First-principles data

rhombohedral Ba1 S2 Y1 (R-3m, No. 166) | r²SCAN | E_surf for the lowest-energy termination of the most easily formed face 0.54 J/m² | work function ϕ of the energetically favoured termination of the easiest-to-form crystal face 1.76 eV